DFT results

AgB (I4/mmm, tetragonal) by DFT-r2SCAN → resistivity–mean free path product in the basal plane 9.711 10⁻¹⁶ Ω m², out-of-plane (c-axis) ρλ product 17.71 10⁻¹⁶ Ω m²